Simulation summary

We ran r²SCAN+D3(BJ) on In2B4N3As3 in Amm2 and found that its density is 4.666 g/cm³, its mean distance to the nearest neighbour is 1.770 Å, its lattice constant a is 6.582 Å, its lattice constant b is 3.330 Å, its lattice constant c is 17.53 Å and its mean distance from the In site to its first shell of neighbours is 1.967 Å. In the lab, Cu2ZnGeTe4 (stannite, I-42m) shows a density of 6.067 g/cm³ (300 K, X-ray). When Cu₂ZnGeTe₄ in C2 is calculated with r2SCAN, the density is 5.920 g/cm³ and the mean distance to the nearest neighbour is 2.579 Å. We ran r2SCAN on V₂Cu₃Pd₃ in Fmmm and found that its density is 9.259 g/cm³, its mean distance to the nearest neighbour is 2.656 Å, its lattice constant a is 7.272 Å, its lattice constant b is 7.745 Å, its lattice constant c is 7.792 Å and its mean distance from the Cu site to its 12 nearest neighbours is 2.689 Å. When MgCoGa in P4/nmm is calculated with PBEsol, the density is 5.471 g/cm³, the mean distance to the nearest neighbour is 2.474 Å, the lattice constant a is 3.922 Å, the lattice constant c is 6.036 Å and the mean distance from the Ga site to its 4 nearest neighbours is 2.354 Å. We ran r2SCAN on CoPtFe6 in P-6m2 (remark: not the ground state) and found that its density is 9.734 g/cm³, its mean distance to the nearest neighbour is 2.537 Å, its lattice constant a is 5.122 Å, its lattice constant c is 4.424 Å and its mean distance from the Fe site to its 12 nearest neighbours is 2.612 Å. We ran HSE06 on KAgO₂ in C2/m and found that its density is 4.449 g/cm³, its mean distance to the nearest neighbour is 2.180 Å, its lattice constant a is 7.512 Å, its lattice constant b is 3.016 Å, its lattice constant c is 6.886 Å and its β of the conventional cell is 121.1 °. We ran PBEsol on Tl₂LiMnH₆ in P3̄m1 and found that its density is 6.837 g/cm³, its mean distance to the nearest neighbour is 1.872 Å and its mean distance from the Tl site to its 18 nearest neighbours is 2.950 Å. When NiIrCu₆ in P4/mmm is calculated with r2SCAN, the density is 11.15 g/cm³, the mean distance to the nearest neighbour is 2.522 Å, the lattice constant a is 5.159 Å, the lattice constant c is 3.536 Å and the mean distance from the Ir site to its 12 nearest neighbours is 2.578 Å. When In₂B₂Al₃P₇ in R3m is calculated with r2SCAN, the density is 3.356 g/cm³, the mean distance to the nearest neighbour is 2.232 Å, the lattice constant a is 3.779 Å, the lattice constant c is 65.91 Å and the mean distance from the P site to its first shell of neighbours is 2.317 Å. When Mn₂ClI₅ in Amm2 is calculated with r²SCAN+rVV10, the density is 4.884 g/cm³, the mean distance to the nearest neighbour is 2.644 Å, the lattice constant a is 6.563 Å, the lattice constant b is 11.98 Å, the lattice constant c is 6.746 Å and the mean distance from the Mn site to its first shell of neighbours is 2.412 Å. We ran r2SCAN on Ba₃Fe₂CuO₈ in Pmmm and found that its density is 6.479 g/cm³, its mean distance to the nearest neighbour is 2.127 Å, its lattice constant a is 3.947 Å, its lattice constant b is 3.948 Å, its lattice constant c is 11.77 Å and its mean distance from the Ba site to its first shell of neighbours is 2.783 Å. When Sn2As2Te5 in P3m1 (P3m1 order with 36% unlike pairs) is calculated with r²SCAN+rVV10, the density is 6.329 g/cm³, the mean distance to the nearest neighbour is 2.930 Å, the lattice constant a is 4.223 Å and the lattice constant c is 34.84 Å.